When Fe₂PSiTh (space group No. 123) is calculated with r2SCAN, the magnetic moment per atom is 0.0 μB per atom.
We ran r2SCAN on delafossite CuLaO₂ (space group No. 166) and found that its magnetic moment per atom is 0.0 μB per atom.